* indium gallium oxide (amorphous, 2 In per 1 Ga), O atom (bonded to 3 In and 1 Ga; 3.21 Å from the defect) at an O vacancy (charge 0; the missing O was bonded to 2 In and 2 Ga; nearest metals In at 1.7 Å, Ga at 1.7 Å, In at 2.1 Å, Ga at 2.9 Å and Ga at 3.6 Å): LAK on r²SCAN geometries (remark: such values missed their lab check; a learned potential made the glass; includes a lasting rearrangement of the glass) quadrupole coupling C_Q of ¹⁷O 2.87 MHz
* indium zinc oxide (amorphous, 2 In per 1 Zn), O atom (bonded to 3 In and 1 Zn; 3.88 Å from the defect) at interstitial H (charge +1; as a hydroxyl; nearest metals Zn at 2.3 Å, In at 2.6 Å, In at 2.7 Å, In at 2.7 Å and In at 2.8 Å): HSE06 on r²SCAN geometries (remark: such values missed their lab check; a learned potential made the glass; the structure isn't a minimum in HSE06) quadrupole coupling C_Q of ¹⁷O -2.57 MHz